[DFT-r2SCAN] hexagonal BaCuSn (space group P-6m2), Sn_i^0, 24-atom cell, from the pure elements: formation energy = 0.08 eV
[PET-OMat-S (machine-learned potential)] monoclinic Sc3InAl2N6 (space group C2/m), V_N^0 (next to 3 Al and 3 Sc), 36-atom cell, from the pure elements: formation energy = 4.04 eV